DFT results

Positive charge carriers (holes) in monoclinic Ca₄O₃F₂ [C2/m] was studied in HSE06 with spin–orbit coupling, where its S (600 K, doping 1e+18 cm⁻³) equals 759 μV/K, its S (600 K, doping 1e+19 cm⁻³) equals 561 μV/K, its S (600 K, doping 1e+20 cm⁻³) equals 364 μV/K and its S (600 K, doping 1e+21 cm⁻³) equals 175 μV/K.